an extra La atom in amorphous Y2Si2O7 (Fermi level at mid-gap) was studied in r2SCAN (remark: not checked against measurements; a learned potential made the glass), where its most stable charge state equals 3 e. A surface Hf atom (bonded to 5 O, and to I of the adsorbate; 0.8 Å below the adsorbate-free surface's top heavy atom) beside reacted TiI4 (split into I3Ti (on Hf and O) and I (on Hf)) on clean monoclinic HfO2(-111) slab (coverage 0.76 per nm²) was studied in PBEsol ΔSCF on r²SCAN+rVV10 geometries (remark: its lab check passed, but had no case like this; other products may be lower; less sure for a transition metal in a compound), where its core-level Hf 4f7/2 binding-energy shift (relative to the substrate's own line) equals -0.15 eV. Within r²SCAN-D4/SMD//B3LYP-D4, the aqueous oxidation of the Si-H bond of SiH(GeH3)2-H (a cluster model of SiGe) by H2O2 with HCl (3 further explicit waters, etchant at 1 mol/L, its parts already together, one-step oxidation) (remark: this method missed its lab check; the change with temperature is unreliable) is found to have a log10 of the Eyring rate per bond in s⁻¹ (80 °C, 1 mol/L of preassociated etchant) of -1.3. Within LAK ΔSCF on r²SCAN geometries, an O atom (of a hydroxyl; neighbours Ga at 1.91 Å (which has 6 O), Ga at 2.13 Å (4 O), Ga at 2.18 Å (5 O); H at 0.978 Å; 0.98 Å from the defect) at interstitial H (charge -1; as a hydroxyl; nearest metals Ga at 2.2 Å, Ga at 2.3 Å, Ga at 2.3 Å, Ga at 2.6 Å and Ga at 2.7 Å) in amorphous InGaO_x (In/Ga = 1/5) (remark: a learned potential made the glass; metals trap two of the electrons, and in HSE06 such forms are almost never as stable as charge +1; includes a lasting rearrangement of the glass; without the cell's charged background, about 0.2 eV higher per unit of positive charge) is found to have a core-level O 1s binding-energy shift (relative to its element's mean in the defect-free film) of 0.40 eV. An H atom (neighbours Zn at 1.69 Å (which has 3 O), Zn at 1.72 Å (3 O); nearest O at 2.46 and 2.69 Å; H at 1.53 Å) at two interstitial H from a split H2 (charge 0; as one H on metal and a hydroxyl; the metals nearest to either H are Zn at 1.7 Å, Zn at 1.7 Å, Zn at 2.3 Å, Zn at 2.4 Å and Zn at 2.6 Å) in amorphous InZnO_x (In/Zn = 1/5) was studied in r2SCAN (remark: such values missed their lab check, which had only other elements; a learned potential made the glass; the sign means little, as η is near 1), where its quadrupole coupling C_Q of ²H equals -0.046 MHz and its field-gradient asymmetry η equals 0.92. Within HSE06, the Zr_Al–V_Al complex in w-AlN (charge +1, spin 3/2, about Cs symmetry, nucleus: Al with 4 N at 1.85 to 1.89 Å, 3.83 Å from the atom with the most spin, mean of 2 alike) (remark: the ground state is unsure; the isotropic part lacks core polarization) is found to have an isotropic ²⁷Al hyperfine coupling a of -8.68 MHz and an axial ²⁷Al hyperfine coupling b (A∥ = a + 2b) of 0.51 MHz. Within optB88-vdW//rev-vdW-DF2, H2O(ads) → OH(ads) + H(ads) on Me-amd-precovered (2.5 nm⁻²) Rh(111) (1.57 nm² cell, Me-amd: N,N'-dimethylacetamidinate) (remark: not checked against measurements) is found to have a reaction energy (each species adsorbed separately) of 0.06 eV. Within r2SCAN, a Ga atom (bonded to 5 O; 4.00 Å from the defect) at an O vacancy (charge 0; the missing O was bonded to 3 Ga; nearest metals Ga at 1.5 Å, Ga at 1.6 Å, Ga at 2.1 Å, Ga at 3.6 Å and Ga at 3.7 Å) in amorphous GaZnO_x (Ga/Zn = 5/1) (remark: not checked against measurements; a learned potential made the glass; with the core hole its sign may differ) is found to have an initial-state Ga 1s binding-energy shift (relative to its element's mean in the defect-free film) of -0.16 eV and an initial-state Ga 1s binding-energy shift (relative to the same atom without the defect) of 0.23 eV.